DFT results

SrCuGe (P63/mmc) by PET-OMAD-S (machine-learned potential) -> volume 23 Å^3/atom
C10F8 (P21/c), at 0.5 GPa by r2SCAN+D3(BJ) (remark: without LO-TO splitting) -> highest optical phonon frequency at Γ 1689 cm^-1
Nb4HgC2As (P-6m2) by LDA -> calculated energy gap 0.0 eV
TiFe2Al (P4/mmm) by LDA -> magnetization M 0.1 Bohr magnetons per atom; vs experimental value: TiFe2Al (phase not stated): saturation moment per atom = 0.0275 μB (4.2 K)
Ni3Pb (Pm-3m) by r2SCAN -> mass density 11.89 g/cm3, nearest-neighbor distance averaged over all atoms 2.665 Å, lattice parameter a 3.768 Å, mean distance between the nickel site and the 12 closest atoms 2.665 Å
Ni6SiSb (P4/mmm) by BLYP -> density of states within about 0.2 eV of the Fermi energy 0.647 states/eV per atom
cubic BiO2 by PBEsol -> formation energy from the elements -1.0 eV per atom
Sc10Bi5Sb3Te2 (Amm2) by PBEsol -> formation energy from the elements -0.9 eV per atom
Pd2Au2Al (I4/mmm) by r2SCAN -> density of states within about 0.2 eV of the Fermi energy 0.279 states/eV per atom
SiTe (C2), under uniaxial strain of -0.5% in the [100] direction by vdW-DF3-opt2 -> calculated direct gap Eg,dir 0.505 eV
BaMgCo5P2 (P4/mmm) by PBEsol -> formation energy from the elements -0.4 eV per atom
BaCd2 (Cmmm), in the BaAg2 lattice by PET-OMAD-S (machine-learned potential) -> G_VRH 8.86 GPa, Hill-averaged Young's modulus 24.53 GPa, νH 0.385, isotropic aggregate VP 2.587 km s⁻¹, polycrystalline transverse sound velocity 1.120 km s⁻¹, Debye temperature ΘD from the average sound velocity 123.5 K
Rb3Cl2Br (P-3m1), in the K3Cl2Br lattice by PBEsol -> low-frequency dielectric constant 4
Ga6AsP5 (C222), under uniaxial strain of +1.6% in the [010] direction by r2SCANh -> calculated direct gap Eg,dir 2.213 eV
ScCsMo2O8 (P-3m1) by r2SCAN -> formation energy from the elements -2.6 eV per atom
FeAlSn (I4mm), +2.25% equibiaxial strain in (001), other strain components zero by vdW-DF-cx -> density of states within about 0.2 eV of the Fermi energy 0.196 states/eV per atom, average band velocity magnitude at EF 5.939 10⁵ m/s, spin polarisation of the electronic states near the Fermi level 93.61 %, largest local spin magnetic moment μ_spin 1.201 μ_B
RuCo2NiIrAl5 (Amm2) by LDA -> calculated energy gap 0.0 eV
Be2HgZnTeSe3 (Cm) by r2SCAN -> d_min(Be–first shell) 2.244 Å, first-shell Be bond distance (max.) 2.513 Å
Y2Co4Si3P (P4mm), under uniaxial strain of -1% in the [110] direction by PBEsol+DMFT -> long-time d-shell moment in the paramagnet (maximum over sites) 0.286 μ_B, largest unscreened (instantaneous) d-shell local moment 1.382 μ_B, ratio of the quasiparticle effective mass to the band mass 1.394
Cd2Zn5S7 (R3m) by LDA (remark: doubtful: it includes the strain energy of another functional's geometry) -> formation energy from the elements -0.8 eV per atom
CrMo2C2 (R-3m) by r2SCAN -> density of states within about 0.2 eV of the Fermi energy 0.489 states/eV per atom, spin polarisation of the electronic states near the Fermi level -7.16 %, largest local spin magnetic moment μ_spin 2.123 μ_B
GaAl3As2P2 (Pm) by LAK (remark: doubtful) -> effective mass of electrons 0.38 m₀
Co5Al (P4/mmm) by PET-OMat-S (machine-learned potential) -> C44 154.0 GPa, νH 0.316, isotropic aggregate VP 5.891 km s⁻¹, polycrystalline transverse sound velocity 3.055 km s⁻¹, Debye temperature ΘD from the average sound velocity 454.8 K
Ag4InSn2Sb (Pmm2) by PBEsol -> formation energy from the elements 0.0 eV per atom
HfAl3C2N2 (C2/m) by PBEsol -> density of states within about 0.2 eV of the Fermi energy 0.271 states/eV per atom
MoGaOF2 (P4/mmm) by r2SCAN -> formation energy from the elements -1.6 eV per atom
La2Si2O7 (C2/m) by PBEsol -> formation energy from the elements -3.2 eV per atom
Mn4FeIr3 (I4/mmm) by BLYP+SOC -> density of states within about 0.2 eV of the Fermi energy 0.828 states/eV per atom, largest local spin magnetic moment μ_spin 2.921 μ_B, magnitude of the largest atomic orbital magnetic moment 0.084 μ_B
Mn3Sn2 (Pnma), -0.75% biaxial strain in the (001) plane by PBEsol -> magnetization M 1.3 Bohr magnetons per atom
Rb2CsRuF6 (Fm-3m) by r2SCAN -> volume 21 Å^3/atom
SnZn4Se5 (I-4m2) by HSE06 -> calculated direct gap Eg,dir 1.710 eV
PbTa2O6 (P-31m) by PBEsol -> hole effective mass (harmonic mean over directions) 0.645 m₀, G_VRH 45.27 GPa, Hill-averaged Young's modulus 118.6 GPa, C11 241.7 GPa, C12 126.3 GPa